First-principles data

1. gaseous GeBr2I2, name: dibromodiiodogermane: G0W0@ωB97X-D3(BJ)//ωB97X-D3(BJ) ionization energy of occupied level 7, counted from the highest, degenerate levels grouped 13.1 eV, ionization energy of occupied level 8, counted from the highest, degenerate levels grouped 13.4 eV, ionization energy of occupied level 9, counted from the highest, degenerate levels grouped 17.3 eV
2. boron nitride in F4̄3m, No. 216, V_B, net spin 3 μB at charge 0 and 2 μB at charge -1: HSE (remark: such values missed their lab check) spectral width of the emission at T = 0 K (h⁺ capture, initial q = -1) 0.55 eV
3. amorphous 1:2:1 indium-gallium-zinc oxide, Zn atom (bonded to 4 O and 1 H; to 6 O without the defect; 1.79 Å from the defect) at an O vacancy with one H 3.3 Å away (charge -1; as H on metal; the missing O was bonded to 2 Ga and 1 Zn; the metals nearest to the vacant site are In at 1.5 Å, Ga at 1.8 Å, Zn at 2.1 Å, In at 3.2 Å and Ga at 3.3 Å): LAK on r²SCAN geometries (remark: such values missed their lab check; a learned potential made the glass; metals trap two of the electrons, and in HSE06 such forms are almost never as stable as charge +1) ⁶⁷Zn NQCC (C_Q) 13.9 MHz
4. amorphous 10:1:1 indium-gallium-zinc oxide, O atom (of those within 4 Å) whose 1s level changes most at an O vacancy holding two H (charge 0): HSE06 on r²SCAN geometries (remark: such values missed their lab check; a learned potential made the glass; some sites include a lasting rearrangement of the glass) mean magnitude of the ¹⁷O quadrupolar coupling constant C_Q over 7 sites 3.42 MHz, min abs(C_Q) of ¹⁷O over 7 sites 1.90 MHz, maximum absolute nuclear quadrupole coupling constant C_Q of oxygen-17 among 7 sites 6.52 MHz, ¹⁷O NQCC (C_Q) magnitude scatter (1σ, N = 7 sites) 1.79 MHz
5. lanthanum and vanadium co-doped tetragonal-phase HfO₂ (P42/nmc), at 9.38% and 9.38% of cation sites, respectively, stress-free, one quasi-random Hf26La3V3O64 cell: GGA-PBEsol (remark: not checked against measurements; the tetragonal cell is distorted, and is tetragonal only on average) shortest cell edge in the pseudocubic setting 5.103 Å, pseudocubic lattice parameter bpc, with apc ≤ bpc ≤ cpc 5.131 Å, longest pseudocubic axis 5.199 Å
6. amorphous ternary oxide containing gallium and zinc in a mole ratio of 2 to 1, O atom (bonded to 2 Ga and 1 Zn at 1.84 to 1.97 Å) (the higher in coupling of 2 such), defect-free, quenched sample 6: LAK on r²SCAN geometries (remark: such values missed their lab check; a learned potential made the glass) electric quadrupole coupling constant C_Q of the O-17 nucleus 5.06 MHz
7. Mo(110) covered by half a monolayer of O in 3-fold hollow sites with (2×1) periodicity, band of the rock of CH3 bonded to N (mixed with the antisymmetric N-C stretch of CH3 bonded to N; the 3rd highest in wavenumber of 4 such; 2 modes per cell) at the reacting site after the step SiMe3(NMe2) → SiMe3* + NMe2*, 1.1 nm² cell: r²SCAN+rVV10 (remark: such values missed their lab check in r2SCAN+rVV10; the product may have lower forms) intensity-weighted ⟨ν̃_harm⟩ 1097 1/cm
8. surface reaction MoOBr₄_ads → MoBr₄_ads + O_ads on tetragonal MoSi₂(110) terminated by both Mo and Si atoms: harmonic transition-state theory on RPBE//rev-vdW-DF2 log10 of the forward rate constant in s⁻¹ at 200 °C 4.3, log10 of the forward rate constant in s⁻¹ at 300 °C 5.8, log10 of the forward rate constant in s⁻¹ at 400 °C 6.8, lg(k_rev/s⁻¹) at 300 °C, site-normalised, unit coverages 1.2, log10 of the probability of reaction per surface impingement from the gas at 300 °C 0.0
9. Cl on O's site in a stack of amorphous HfO2 between Ru(0001) electrodes, 8.6 Å from the electrode's outer plane at interface 1, in the amorphous HfO2, at a site bonded to 3 Hf, 10.5×10¹³ per cm²: r²SCAN (remark: one site in one model; the charge is unsure) charge state of the defect when the electrode sets the Fermi level 1 e
10. 4H-SiC(0001̄) slab whose top-layer C atoms are each capped with a single H, etch step H(g) → H (on the site's own C), with the surface's Si-C (the named bond) parted, which frees CH4 (the first reaction of H• near the C-Si back bond of (*Si)CH3; once the site has reacted with 2 H2), 0.98 nm² cell: r²SCAN+rVV10 (remark: not checked against measurements; on the hexagonally stacked one of this polytype's two terraces) adsorption energy E_ads before reaction (negative = exothermic) -0.09 eV, reaction energy from separated reactants to product -2.78 eV
11. amorphous In-Ga oxide (In:Ga = 3:1), O atom (bonded to 3 In; 3.38 Å from the defect) at an O vacancy holding one H (charge -1; as H on metal; the missing O was bonded to 2 In and 2 Ga; nearest metals Ga at 1.8 Å, In at 2.3 Å, In at 2.6 Å, Ga at 3.4 Å and Ga at 3.5 Å): r²SCAN (remark: not checked against measurements; a learned potential made the glass; the structure isn't a minimum in HSE06; it may ionize in a larger cell; metals trap two of the electrons, and in HSE06 such forms are almost never as stable as charge +1; includes a lasting rearrangement of the glass; without the cell's charged background, about 0.2 eV higher per unit of positive charge; with the core hole its sign may differ) O 1s binding energy shift in the initial-state approximation, relative to the O mean in the pristine film -0.09 eV, initial-state O 1s core-level binding energy shift relative to the same atom in the defect-free structure -0.15 eV
12. a-InGaZnO₄, O atom (of a hydroxyl; neighbours In at 2.10 Å (which has 6 O), In at 2.14 Å (5 O); H at 0.995 Å; 1.0 Å from the defect) at interstitial H (charge +1; as a hydroxyl; nearest metals Zn at 2.6 Å, In at 2.6 Å, Ga at 2.6 Å, In at 2.7 Å and Zn at 2.8 Å): r²SCAN ΔSCF (remark: a learned potential made the glass; includes a lasting rearrangement of the glass; without the cell's charged background, about 0.2 eV higher per unit of positive charge) O 1s core-level shift (CLS) from the mean O binding energy in the pristine film 0.44 eV
13. hydroxylated bixbyite In₂O₃(111), OH_br density = 3.4 nm⁻² (br = bridging), reaction O-H* + Ti(NMe2)4 → O-Ti(NMe2)3* + HNMe2 (first ligand exchange), 1.78 nm² cell: rev-vdW-DF2//r²SCAN+rVV10 (remark: r2SCAN+rVV10 missed its lab check on barriers; a barrierless path may exist; a lower path may exist; other bonds change too) forward reaction barrier from the adsorbed state 0.25 eV, relative energy of the transition state (zero = separated reactants) -0.88 eV, reverse barrier from the adsorbed products 1.23 eV, overall activation energy, largest rise from any state to a later one, with desorption included 0.57 eV
14. amorphous ternary oxide containing gallium and zinc in a mole ratio of 5 to 1, Ga atom (bonded to 4 O at 1.85 to 1.92 Å), defect-free, quenched sample 8: r²SCAN with semicore states (remark: such values missed their lab check; a learned potential made the glass) ⁷¹Ga QCC (C_Q) 10.6 MHz
15. t-ZrO₂ (101) slab in vacuum (P42/nmc, 6 cation layers), indexed on a 3.6 × 3.6 × 5.2 Å cell, with 2 H2O taken up on each face, doped with 2 N for O and 1 O vacancy per 45 Å² cell, dopants in the second cation layer: r²SCAN+rVV10 (remark: not checked against measurements; includes a lasting rearrangement of the host) ⟨N_cat⟩ of N 4, average N bond length 2.150 Å, average atoms-in-molecules (AIM) charge on nitrogen -1.70 e, minimum distance between N and the oxygen vacancy 3.37 Å, distance between the two closest N atoms 3.49 Å, shortest distance from O vacancy to N 3.39 Å
16. reaction RuH₂(PF₃)₄* + H* → RuH(PF₃)₄* + H₂* on Al-terminated RuAl(100) precovered with 13.6 H per nm², 1.61 nm² cell: r²SCAN+rVV10//rev-vdW-DF2 (remark: the same calculation in rev-vdW-DF2 missed its lab check on clean surfaces' barriers; an adsorbed state may be short-lived; it may split as it lands) activation energy relative to the separately adsorbed reactants 0.34 eV